First-principles data

Q: What does LDA give for the Al$_{12}$Mo(001) surface [Im$\bar{3}$, no. 204] (d$_{slab}$ = 11.3 Å) (remark: doubtful: it includes the strain energy of another functional's geometry)?
A: The surface formation energy is 1.4 J/m².

Task: estimate the r²SCAN result for the ordered TiSi$_{0.5}$Ge$_{0.5}$(010) surface [P$\bar{6}$m2, no. 187] (d$_{slab}$ = 5.2 Å) (remark: doubtful: it includes the strain energy of another functional's geometry).
Answer: surface formation energy 1.8 J/m²

Task: estimate the PBE result for the CdMnSe$_2$(11$\bar{2}$0) surface [R3m, no. 160] (d$_{slab}$ = 4.3 Å).
Answer: surface formation energy 0.3 J/m²

Q: What does PBEsol give for the thallium(I) metavanadate(010) surface [Pbcm, no. 57] (d$_{slab}$ = 11.0 Å)?
A: The surface formation energy is 0.2 J/m².

Task: estimate the AM05 result for the GeSiTi(110) surface [F222, no. 22] (d$_{slab}$ = 8.5 Å) (remark: doubtful: it includes the strain energy of another functional's geometry).
Answer: surface formation energy 2.1 J/m²

Task: estimate the PBEsol result for the GeSiW(010) surface [Cm, no. 8] (d$_{slab}$ = 9.2 Å).
Answer: surface formation energy 2.2 J/m²

Q: What does PBEsol give for the Ru$_2$Si(001) surface [Pnma, no. 62] (d$_{slab}$ = 3.7 Å)?
A: The surface formation energy is 2.8 J/m².

Q: What does PBE give for the (10$\bar{1}$1) facet of gray antimony (Sb) (d$_{slab}$ = 10.8 Å)?
A: The surface formation energy is 0.3 J/m².

Q: What does LDA give for the (100) surface of matlockite (PbFCl) [P4/nmm] (8.1 Å film) (remark: doubtful: it includes the strain energy of another functional's geometry)?
A: The surface formation energy is 0.4 J/m².

Task: estimate the PBE result for the (110) surface of LaSO [Cmce] (8.0 Å film) (remark: doubtful: it includes the strain energy of another functional's geometry).
Answer: surface formation energy 0.9 J/m²

Task: estimate the PBE result for the zinc blende cadmium(II) oxide(110) surface (d$_{slab}$ = 7.2 Å) (remark: doubtful: it includes the strain energy of another functional's geometry).
Answer: surface formation energy 0.7 J/m²
In experiments on CdO (Fm-3m), the mean surface energy is 0.5 J/m² (rough surface enthalpy from heat of dissolution of powder, heat of solution calorimetry).

Q: What does PBEsol give for the niobium diarsenide(100) surface [C2/m, no. 12] (d$_{slab}$ = 8.1 Å)?
A: The surface formation energy is 1.6 J/m².

Task: estimate the PET-OMAD-S (machine-learned potential) result for the (010) surface of HfTa2Nb2C5 [Cm] (4.5 Å film).
Answer: surface formation energy 1.8 J/m²

Task: estimate the PET-OMat-S (machine-learned potential) result for the CuSn$_4$(110) surface [Ccce, no. 68] (d$_{slab}$ = 11.4 Å).
Answer: surface formation energy 0.4 J/m²

Q: What does LDA give for the ordered Na$_{0.5}$Li$_{2.5}$P(11$\bar{2}$0) surface [P3m1, no. 156] (d$_{slab}$ = 4.3 Å) (remark: doubtful: it includes the strain energy of another functional's geometry)?
A: The surface formation energy is 0.6 J/m².

Q: What does PBEsol give for the Al$_2$CoCu(110) surface [P4/mmm, no. 123] (d$_{slab}$ = 4.0 Å)?
A: The surface formation energy is 1.8 J/m².